First-principles data

| formula | case | functional | remark | result |
|---|---|---|---|---|
| amorphous Al2O3 with 7.2 OH per nm² | reaction [C2H5S2]* + MoO2Cl2 → Cl* + [C2H5S2]MoO2Cl at a full inhibitor layer of 1,2-ethanedithiol (bound by ethanedithiol + OH* → C2H5S2* + H2O; 2.7 per nm²), 1.11 nm² cell, gas at 10 Pa | transition-state theory on r2SCAN+rVV10 | not checked against measurements; an unconfirmed saddle; one patch of a glass that a learned potential made; the slab has a lower form; with estimated vibrations | Arrhenius activation energy of the reaction from the adsorbed state (400 °C) 0.56 eV; log10 of the prefactor of the reaction from the adsorbed state in s⁻¹ (400 °C) 13.2; log10 of the rate constant of the reaction from the adsorbed state in s⁻¹ (400 °C) 9.0; log10 of the reaction probability per collision (400 °C) -2.1 |
| a-SiO2 (4.1 OH/nm²) | reaction O-H* + MoO2Cl2 → O-MoO2Cl* + HCl at a full inhibitor layer of trimethoxy(propyl)silane (bound by Si(nPr)(OMe)3 + H* → SiC5H13O2* + CH4O; 2.8 per nm²), less one molecule per cell,, 1.45 nm² supercell, gas pressure 10 Pa | transition-state theory on rev-vdW-DF2//r2SCAN+rVV10 | not checked against measurements; one patch of a glass that a learned potential made; the slab has a lower form; with estimated vibrations | Arrhenius activation energy of the reaction from the adsorbed state (400 °C) 0.88 eV; log10 of the rate constant of the reaction from the adsorbed state in s⁻¹ (400 °C) 6.6; log10 of the reverse rate constant in s⁻¹ (400 °C) 7.7; Arrhenius activation energy of desorption of the gaseous product (400 °C) 0.35 eV; log10 of the rate constant of desorption of the gaseous product in s⁻¹ (400 °C) 12.7; log10 of the reaction probability per collision (400 °C) -6.1 |
| bare Ru(0001) | reaction [C4H11O3P]* + Ru(dmbd)(CO)3 → [C4H11O3P]Ru(dmbd)(CO)2* + CO (Ru(dmbd)(CO)3 = tricarbonyl(2,3-dimethylbutadiene)ruthenium) at a full inhibitor layer of butylphosphonic acid (bound by BuPO3H2 → PC4H10O3* + ½ H2; 5.7 per nm²), less one molecule per cell,, 1.57 nm² cell, gas at 10 Pa | transition-state theory on r2SCAN+rVV10 | not checked against measurements; a higher saddle may lie on the way; a spectator ligand has slipped on or left its metal; the reference layer relaxed to a lower form; with estimated vibrations | Arrhenius activation energy of the reaction from the adsorbed state (250 °C) 2.76 eV; log10 of the prefactor of the reaction from the adsorbed state in s⁻¹ (250 °C) 11.7; log10 of the rate constant of the reaction from the adsorbed state in s⁻¹ (250 °C) -14.8; log10 of the reverse rate constant in s⁻¹ (250 °C) 10.8; log10 of the reaction probability per collision (250 °C) -30.1 |
| bare W(110) | reaction Ru(cymene)(chd) → RuC16H20* + H* + H* (in which further bonds part too; Ru(cymene)(chd) = (1,3-cyclohexadiene)(p-cymene)ruthenium), 1.13 nm² cell, gas at 10 Pa | transition-state theory on rev-vdW-DF2//r2SCAN+rVV10 | this method missed its lab check on sticking probabilities; crowded by its periodic images; from a constrained structure, not a true saddle; the adsorbed molecule has a nearly broken bond; with estimated vibrations | Arrhenius activation energy of the reaction from the adsorbed state (250 °C) 0.81 eV; log10 of the rate constant of the reaction from the adsorbed state in s⁻¹ (250 °C) 5.8 |
| hydroxylated (-111) surface of monoclinic HfO2 with terminal and bridging OH coverages of 2.3 and 2.3 nm⁻², respectively | reaction OH* + aniline → NHPh* + H2O, 1.31 nm² supercell, gas pressure 10 Pa | transition-state theory on r2SCAN+rVV10 | this method missed its lab check on sticking probabilities; a lower path may exist; an unconfirmed saddle; with estimated vibrations | Arrhenius activation energy of the reaction from the adsorbed state (250 °C) 1.20 eV; log10 of the prefactor of the reaction from the adsorbed state in s⁻¹ (250 °C) 13.8; log10 of the rate constant of the reaction from the adsorbed state in s⁻¹ (250 °C) 2.2; log10 of the reverse rate constant in s⁻¹ (250 °C) 8.7; log10 of the reaction probability per collision (250 °C) -3.3 |
| pristine Mo(110) | reaction MoCl5 → MoCl4* + Cl* at a full inhibitor layer of benzenethiol (bound by PhSH → C6H5* + S* + ½ H2; 2.0 per nm²), less one molecule per cell,, 1.54 nm² supercell, gas pressure 10 Pa | transition-state theory on optB88-vdW//r2SCAN+rVV10 | not checked against measurements; from a constrained structure, not a true saddle; with estimated vibrations | Arrhenius activation energy of the reaction from the adsorbed state (400 °C) 0.04 eV; log10 of the rate constant of the reaction from the adsorbed state in s⁻¹ (400 °C) 12.9; log10 of the forward rate per site in s⁻¹, ignoring the reverse reaction (400 °C) 4.1 |
| amorphous Si3N4 surface with 4.3 NH2 nm⁻² and 4.3 NH nm⁻² | reaction [C5H7O2]* + Mo(MeCp)(CO)2(NO) → [C5H7O2]Mo(MeCp)(CO)(NO)* + CO (Mo(MeCp)(CO)2(NO) = dicarbonyl(methylcyclopentadienyl)(nitrosyl)molybdenum) at a full inhibitor layer of acetylacetone (enol) (bound by Hacac + NH2* → C5H7O2* + NH3; 3.4 per nm²), less one molecule per cell,, 1.16 nm² supercell, gas pressure 10 Pa | transition-state theory on optB88-vdW//r2SCAN+rVV10 | not checked against measurements; an unconfirmed saddle; its edge-sharing tetrahedra may be unusually reactive; one patch of a glass that a learned potential made; the slab has a lower form; with estimated vibrations | Arrhenius activation energy of the reaction from the adsorbed state (250 °C) 1.67 eV; log10 of the rate constant of the reaction from the adsorbed state in s⁻¹ (250 °C) -3.0; log10 of the reverse rate constant in s⁻¹ (250 °C) 5.4; log10 of the reaction probability per collision (250 °C) -12.0 |
| pristine Cu(111) | reaction [C8H17S]* + HfCl4 → Cl* + [C8H17S]HfCl3 at a full inhibitor layer of 1-octanethiol (bound by OctSH → C8H17S* + ½ H2; 6.1 per nm²), less one molecule per cell,, 1.48 nm² supercell, gas pressure 10 Pa | transition-state theory on r2SCAN+rVV10 | not checked against measurements; from a constrained structure, not a true saddle; the products lie above the transition state; the top may be a constrained point on the way into the layer; with estimated vibrations | Arrhenius activation energy of the reaction from the adsorbed state (250 °C) 1.29 eV; log10 of the prefactor of the reaction from the adsorbed state in s⁻¹ (250 °C) 12.1; log10 of the rate constant of the reaction from the adsorbed state in s⁻¹ (250 °C) -0.4; log10 of the reaction probability per collision (250 °C) -13.4 |
| clean TiN(100) surface | reaction RuCp2 → C10H9Ru* + H* (by C-H scission, with the H going to the surface's N; RuCp2 = bis(cyclopentadienyl)ruthenium) at a full inhibitor layer of pyridine (bound by pyridine → C5H4N* + ½ H2; 4.5 per nm²), less one molecule per cell,, 1.78 nm² supercell, gas pressure 10 Pa | transition-state theory on r2SCAN+rVV10 | not checked against measurements; a higher saddle may lie on the way; an unconfirmed saddle; other bonds change too; the inhibitors move aside, over an unknown barrier; with estimated vibrations | Arrhenius activation energy of the reaction from the adsorbed state (250 °C) 1.92 eV; log10 of the prefactor of the reaction from the adsorbed state in s⁻¹ (250 °C) 12.8; log10 of the rate constant of the reaction from the adsorbed state in s⁻¹ (250 °C) -5.7; log10 of the reverse rate constant in s⁻¹ (250 °C) 10.6; log10 of the forward rate per site in s⁻¹, ignoring the reverse reaction (250 °C) -13.1 |